DFT results

- ZrGeSb(001) surface (P4/nmm): PET-MAD (on structures that it relaxed, not DFT) Ea(H2(g) dissociative adsorption, MLIP//MLIP) 0.98 eV
- GaPtSi(0001) surface (R-3m): PET-MAD (on structures that it relaxed, not DFT) Ea(H2(g) dissociative adsorption, MLIP//MLIP) 0.92 eV
- D022 niobium trialuminide(112) surface (I4/mmm): PET-MAD (on structures that it relaxed, not DFT) Ea(H2(g) dissociative adsorption, MLIP//MLIP) 0.00 eV, MLIP activation barrier Ea for dissociation of adsorbed H2 at MLIP-optimized geometries 0.23 eV
- TiZrAs(001) surface (I4/mmm): PET-MAD (on structures that it relaxed, not DFT) Ea(H2(g) dissociative adsorption, MLIP//MLIP) 0.05 eV, MLIP activation barrier Ea for dissociation of adsorbed H2 at MLIP-optimized geometries 0.18 eV
- Ca3Mg4Si4 (Immm), (121) surface: PET-MAD (on structures that it relaxed, not DFT) Ea(H2(g) dissociative adsorption, MLIP//MLIP) 0.26 eV
- AcPt2Si2 (P4/nmm), (112) surface: PET-MAD, on structures that it relaxed and DFT didn't (remark: on (112), nearest to Pt) Ea(H2(g) dissociative adsorption, MLIP//MLIP) 0.14 eV, MLIP activation barrier Ea for dissociation of adsorbed H2 at MLIP-optimized geometries 0.32 eV, H2 dissociation TS energy from a machine-learning potential on structures it optimized 0.14 eV, E_ads(dissociated H2, adjacent fragments, MLIP//MLIP) -0.47 eV
- ScCuSn (P63mc), (10-12) surface: PET-MAD (on structures that it relaxed, not DFT) Ea(H2(g) dissociative adsorption, MLIP//MLIP) 0.00 eV, MLIP activation barrier Ea for dissociation of adsorbed H2 at MLIP-optimized geometries 0.07 eV
- ZrPtAu (I4mm), (110) surface: PET-MAD (on structures that it relaxed, not DFT) Ea(H2(g) dissociative adsorption, MLIP//MLIP) 0.03 eV, MLIP activation barrier Ea for dissociation of adsorbed H2 at MLIP-optimized geometries 0.40 eV